First-principles data

1. TaW6Mo (P2/m), -1% biaxial strain in the (001) plane: EAM (force field) volume per atom 15.9 A^3/atom
2. PtLiSb3 (I4mm, #107), in the PtZnSb3 lattice: PBE+D3(BJ) mean distance between the lithium site and the 9 closest atoms 2.863 Å
3. ordered NbAs0.5P0.5 (Imm2, #44), +3% shear deformation between [010] and [100]: GGA-PBE (remark: doubtful) DOS near E_F (about ±0.2 eV) 0.173 states/eV per atom, Fermi-surface average of v_F 3.080 10⁵ m/s
4. hcp Pt (P63/mmc): GFN1-xTB (tight binding) (remark: doubtful: it relaxed to a cell whose proportions differ from the given one's by over 8%) energy relative to the face-centred cubic (fcc) structure -37.45 meV per atom